Calculated properties

According to r2SCAN, a vacancy–magnesium defect pair (VN–MgB) in BN in F-43m (charge +2, atom: Mg with 3 N at 1.90 Å, part of the defect) has a ground-state Bader charge of Mg of 1.60 e. According to PBEsol, the band of the O-H stretch of OH bonded to Si (the lower in wavenumber of 2 such; one mode per cell) at the reacting site after the step Zn-O-H* + HfCl4 → Zn-O-HfCl3* + HCl (earlier: ZnMe2 binds at O-H and loses Me as CH4, then H2O replaces the grafted group's Me with OH, releasing CH4) on Q³ α-cristobalite SiO2(101) surface (4.9 SiOH nm⁻²) (1.6 nm² supercell) (remark: the product may have lower forms) has a ⟨d⟩ of the stretching bonds of 0.978 Å. At the PBEsol level, ZrO2 in the tetragonal P42/nmc structure with La replacing 6.25% of the cations, charge-balanced by vacancies on 1.56% of the O sites (polar-phase (111) in-plane lattice, ε_∥ = -1%, this phase in its lowest-energy epitaxial orientation, single quasirandom Zr30La2O63 supercell) (remark: the same calculation in r2SCAN+rVV10 missed its lab check) shows an energy relative to the polar o-phase (Pca2_1) film of -7.6 meV per formula unit. At the HSE06 level, C on O's site next to Si on Zr's site in monoclinic ZrO2 in P21/c (charge -1, spin 1/2, on the O site with 4 Zr at a mean 2.21 Å, about C1 symmetry, nucleus: Zr with 6 O at 2.03 to 2.35 Å and 1 C at 2.35 Å, 2.35 Å from the atom with the most spin) (remark: this charge is never the stable one; the isotropic part is numerically unsure by about 3 MHz; the isotropic part lacks core polarization) shows a ⁹¹Zr hyperfine interaction tensor eigenvalue closest to zero of -5.86 MHz, an A(⁹¹Zr) principal value (middle in magnitude) of -7.73 MHz and a ⁹¹Zr principal hyperfine coupling constant of largest magnitude of -17.4 MHz. At the r2SCAN level, an O atom (bonded to 3 Ga; 2.91 Å from the defect) at interstitial H (charge -1; as a hydroxyl; nearest metals Ga at 2.4 Å, Ga at 2.5 Å, Ga at 2.8 Å, Ga at 3.0 Å and Ga at 3.2 Å) in Ga-Zn-O in the amorphous phase (Ga:Zn at. ratio 5:1) (remark: not checked against measurements; a learned potential made the glass; metals trap two of the electrons; includes a lasting rearrangement of the glass; without the cell's charged background, about 0.2 eV higher per unit of positive charge; with the core hole its sign may differ) shows an O 1s BE shift (initial state only) vs. mean O BE of the defect-free film of 0.62 eV and an initial-state oxygen 1s core-electron binding energy minus that of the same atom without the defect of -0.10 eV. At the r²SCAN on HSE06 geometries level, a tin–sulfur defect pair (SnSi–SSi) in diamond cubic Si (charge +1, spin 1/2, about C3v symmetry, nucleus: Si with 3 Si at 2.34 to 2.35 Å and 1 S at 2.41 Å, with the most spin, mean of 3 alike) (remark: probably depends on the cell's size; the isotropic part lacks core polarization) shows an isotropic part of the ²⁹Si hyperfine tensor of -39.9 MHz and a ²⁹Si anisotropic HFCC A_aniso (A∥ = A_iso + 2A_aniso) of -13.1 MHz. At the rev-vdW-DF2 level, O occupying an interstitial site under the Ni-terminated (100) surface of delta-Ni2Si (lattice parameters ordered b < a < c, 1.9 atoms nm⁻² O, minimum-energy site at most 2.15 Å deep) (remark: this method missed its lab check on pure metals; a whole plane shifted sideways, so it may depend on the slab's size) shows a relative energy (on-surface oxygen taken as zero) of 2.24 eV. According to optB88-vdW//rev-vdW-DF2, Si2H6* → 2 SiH3* on Si-precovered Ru(10-15) (5.9 Si/nm²) (1.35 nm² surface supercell) (remark: the same calculation in rev-vdW-DF2 missed its lab check on clean surfaces' barriers; an adsorbate has partly split; an adsorbed state may be short-lived; it may split as it lands) has an E_a from the adsorbed reactant of 0.24 eV. At the RPBE level, AlAs in F-43m (compressive loading in the [111] direction, uniaxial stress state) (remark: past the first instability in r2SCAN) shows a true compressive stress at 23.5% compression of 20.2 GPa and a true compressive stress at 24% compression of 19.8 GPa. At the CCSD(T)//ωB97X-D3(BJ) level, the gas-phase dissociative electron attachment e⁻ + InF3(SMe2) → InF3⁻ + Me2S (remark: not checked against measurements) shows a reaction threshold energy from thermochemistry at 0 K of -1.15 eV. According to r²SCAN+rVV10, H-terminated 4H-SiC(0001) (one H per top Si atom) after adsorption of 4.1 HF per nm² (surface unit cell of 0.98 nm²) (remark: a rebuilt layer, which a real surface needn't reach; on the hexagonally stacked one of this polytype's two terraces) has a mean Bader charge of lifted surface Si bonded to 2 F from the added atoms, before modification of 2.87 e, a mean q_Bader(Si) after modification, lifted surface Si bonded to 2 added F atoms of 3.14 e, an average length on the unmodified surface of the back bonds to C that stay intact, for surface Si later lifted and bonded to 2 added F of 1.879 Å and a mean intact Si–C back-bond length after modification for a raised surface Si atom bound to 2 added F of 1.850 Å. According to r2SCAN, the F_Ir–O_Ir defect pair, with both F and O off-center, in Ir in Fm-3m (supercell with 108 lattice sites) (remark: the two sharing one site, which wasn't tried, may be lower) has a F–O interatomic distance (most energetically favourable geometry identified) of 2.28 Å.